Calculated properties

Within r2SCAN+rVV10, one NH3 molecule in PSG with a 1:8 P:Si atomic ratio (modeled as Si32P4O74) (at rest in the lowest-energy site of one cell, centered 2.41 Å from the nearest atom of the pristine glass, shortest contact H–O 1.80 Å) (remark: the glass is a bond-switching model) is found to have a 7th highest harmonic frequency of the guest (host atoms fixed) of 790 1/cm, a 8th highest harmonic frequency of the guest (host atoms fixed) of 730 1/cm, a 9th highest harmonic frequency of the guest (host atoms fixed) of 400 1/cm, a 10th highest harmonic frequency of the guest (host atoms fixed) of 340 1/cm, a 11th highest harmonic frequency of the guest (host atoms fixed) of 300 1/cm and a 12th highest harmonic frequency of the guest (host atoms fixed) of 180 1/cm. Within r2SCAN+rVV10, one Xe atom in a-SiOC (9 at.% C, H-free, Si42C10O64 supercell) (at rest in the lowest-energy site of one cell, centered 3.45 Å from the nearest atom of the pristine glass, shortest contact Xe–O 3.46 Å) (remark: the glass is a bond-switching model) is found to have a harmonic vibrational frequency of the guest's highest mode with the glass atoms frozen of 50 1/cm, a 2nd highest harmonic vibrational wavenumber of the guest in the rigid glass of 40 1/cm and a 3rd largest harmonic wavenumber of the guest species with the host immobilized of 20 1/cm. Within r2SCAN+rVV10, one He atom in amorphous SiOCN with 11 at.% H (Si40O40N18C10H14 model) (at one cell's bottleneck, in a ring of 11 Si, 2 C, 2 N and 7 O atoms, centred 2.25 Å from the nearest atom of the undisturbed glass, closest contact He to H 2.28 Å, at the transition state) (remark: the glass is a bond-switching model) is found to have a harmonic vibrational frequency of the guest's highest mode with the glass atoms frozen of 220 1/cm and a 2nd highest harmonic vibrational wavenumber of the guest in the rigid glass of 180 1/cm. One NO molecule in non-crystalline SiO2 (at rest in the lowest-energy site of one cell, centered 2.97 Å from the nearest atom of the pristine glass, shortest contact N–O 2.87 Å) was studied in r2SCAN+rVV10 (remark: a learned potential made the glass; the search can miss sites where the gas takes an electron or reacts), where its harmonic vibrational frequency of the guest's highest mode with the glass atoms frozen equals 1980 1/cm, its 2nd highest harmonic vibrational wavenumber of the guest in the rigid glass equals 120 1/cm, its 3rd largest harmonic wavenumber of the guest species with the host immobilized equals 100 1/cm, its 4th highest harmonic frequency of the guest (host atoms fixed) equals 90 1/cm, its 5th highest harmonic frequency of the guest (host atoms fixed) equals 60 1/cm and its 6th highest harmonic frequency of the guest (host atoms fixed) equals 40 1/cm.